Calculated properties

W2Re2O13 [C2] was studied in r2SCAN+U+rVV10, where its volume equals 14 Å³ per atom. Sc2MgC [P63/mmc] was studied in r2SCAN meta-GGA, where its volume equals 19 Å³ per atom.